DFT results

monoclinic Sr2YPtO6 [P2_1/c] by r2SCAN -> average on-site IFC (Sr) 85 N/m, average on-site IFC (Y) 234 N/m, average on-site IFC (Pt) 738 N/m, average on-site IFC (O) 170 N/m
orthorhombic LiCaN [Pnma], negative charge carriers (e⁻) by r2SCAN + spin-orbit coupling -> Seebeck coefficient α for a doping density of 1e+18/cm³ at 900 K -495 μV/K, Seebeck coefficient α for a doping density of 1e+19/cm³ at 900 K -300 μV/K, Seebeck coefficient α for a doping density of 1e+20/cm³ at 900 K -129 μV/K